HSE06 run on Cd3Hg2S4Te [Imm2] finished: calculated widest DOS gap near the Fermi level E_F = 0.699 eV, calculated E_LUMO − E_HOMO = 0.699 eV